DFT results

With LDA, we obtain for a Te atom occupying a Se lattice site in a sheet of MgPSe3 (1 out of 24) an electron affinity of 4.04 eV.
Calculations on CdZn4Se4Te [No. 44] with PBEsol (remark: doubtful) yield a hole mass (harmonic mean over directions) of 0.531 m_e.
Calculations on Co4In3Sn4Pb intermetallic [No. 38] with HSE06 (remark: doubtful: it includes the strain energy of another functional's geometry) yield a formation energy of 0.22 eV per atom.
Calculations on the mercury strontium zinc oxide Hg4SrZn3O8 [No. 166] with LDA (remark: doubtful: it includes the strain energy of another functional's geometry) yield a formation energy of -1.28 eV per atom.
Calculations on a Sb atom occupying a Sn lattice site in AgSn2Bi intermetallic [No. 11] (1 out of 12) with v2-sregTM yield a density of states within about 0.4 eV of the Fermi level of 0.454 states/eV per atom.
With HSE06, we obtain for CsNiC2N2Cl [No. 139] (remark: doubtful: the step to a band edge, which was taken from another method's bands, may not hold here) a calculated widest gap near the Fermi level of 3.431 eV and a calculated gap between filled and empty levels of 3.431 eV.
Calculations on Pd2Ag2Al intermetallic [No. 139] with PBEsol yield a formation energy of -0.49 eV per atom.
With LDA, we obtain for the (100) surface of Hf3Zr2Mn [Cmmm] (9.7 Å film) (remark: doubtful: it includes the strain energy of another functional's geometry) a surface energy of 1.84 J/m².
Calculations on ZnTa2O6 [C2/m] with EV93 yield a calculated band gap of 4.17 eV. Measurements on ZnTa2O6 (Pbcn) find a band gap of 4.36 eV.
With HSE06, we obtain for the Pb2HgS2I2 (010) surface [No. 12] (d_slab = 6.6 Å) a calculated band gap of 2.65 eV.
Calculations on the lead cadmium sulfide Pb5CdS6 [No. 12] with PBEsol yield a shear modulus (Hill average) of 28.23 GPa, a Young's modulus (Hill average) of 73.30 GPa, a Poisson's ratio (Hill average) of 0.298, a longitudinal speed of sound in a polycrystal of 3.617 km/s and a transverse speed of sound in a polycrystal of 1.939 km/s.
With HSE06, we obtain for a Ge atom occupying a Si lattice site in modified spinel zinc orthosilicate (1 out of 4) (remark: doubtful: it includes the strain energy of another functional's geometry) a substitution energy of 3.27 eV.